We ran HSE06 on r2SCAN geometries on an O atom (bonded to 2 In and 2 Zn at 1.95 to 2.24 Å) in amorphous phase of InGaZnO4 (270 K/ps quench) (defect-free, quenched sample 5) (remark: such values missed their lab check; a learned potential made the glass) and found that its quadrupole coupling C_Q of ¹⁷O is -2.79 MHz. We ran r2SCAN meta-GGA on an O atom (bonded to 4 In; 2.90 Å from the defect) at an O vacancy holding one H (charge +1; as H on metal; the missing O was bonded to 3 In and 1 Zn; nearest metals Zn at 2.0 Å, In at 2.2 Å, In at 2.5 Å, In at 2.5 Å and In at 3.6 Å) in amorphous In-Ga-Zn oxide (In:Ga:Zn = 3:1:2) (remark: such values missed their lab check; a learned potential made the glass) and found that its quadrupole coupling C_Q of ¹⁷O is 2.92 MHz and its field-gradient asymmetry η is 0.11.